{"compound": "RbNa2H3", "space_group": "Immm, no. 71", "system": "on the lattice of CsNa2H3", "method": "HSE", "theoretical band gap [eV]": 3.83}
{"compound": "CsMgBeI5", "space_group": "P1, no. 1", "method": "LDA", "theoretical band gap [eV]": 3.51}
{"compound": "PtSiS3", "space_group": "C2/m", "method": "HSE", "theoretical band gap [eV]": 2.70}
{"compound": "NS", "space_group": "P21/c", "system": "at 6 GPa", "method": "HSE06+D3", "remark": "doubtful: a label or description may not fit the structure that was computed", "theoretical band gap [eV]": 2.33}
{"compound": "K2BiIO6", "space_group": "Fm-3m, no. 225", "method": "GW (G₀W₀@HSE06)", "theoretical band gap [eV]": 3.11}
{"compound": "Sm6Zn2CuAl3", "space_group": "Cmmm, no. 65", "method": "HSE", "theoretical band gap [eV]": 0.00}
{"compound": "ordered Mg0.5Cd0.25Zn0.25Te", "space_group": "Pmm2, no. 25", "method": "evGW0@r2SCAN", "theoretical band gap [eV]": 2.91}
{"compound": "In2NbVO8", "space_group": "P2, no. 3", "method": "HSE", "theoretical band gap [eV]": 3.51}
{"compound": "ordered Mg0.5Cd0.25Hg0.25S0.25Se0.75", "space_group": "Amm2, no. 38", "method": "r²SCAN", "theoretical band gap [eV]": 1.36}
{"compound": "ordered CdSi0.5Ge0.5P0.5As1.5", "space_group": "P1, no. 1", "system": "on the lattice of Zn2SiGePAs3", "method": "GGA-PBEsol", "theoretical band gap [eV]": 1.03}
{"compound": "ordered LaW2Si0.5Ge1.5C", "space_group": "I4mm, no. 107", "system": "+1.6% uniaxial strain along [110]", "method": "HSE", "theoretical band gap [eV]": 0.00}
{"compound": "ilmenite-type CdSnO3", "method": "HSE", "theoretical band gap [eV]": 2.80, "measured": "band gap = 3.07 eV (ilmenite)"}
{"compound": "MnGaSn", "space_group": "I4mm, no. 107", "system": "+1% biaxial strain in the (001) plane", "method": "LAK", "theoretical band gap [eV]": 0.00}
{"compound": "MgMn2P2", "space_group": "P-3m1, no. 164", "method": "PBEsol+DMFT", "theoretical band gap [eV]": 0.00}
{"compound": "ZrNbC", "space_group": "P-62m", "method": "HSE12+SOC", "theoretical band gap [eV]": 0.00}
{"compound": "LaYGaSi", "space_group": "F-43m, no. 216", "method": "GGA-PBEsol", "theoretical band gap [eV]": 0.00}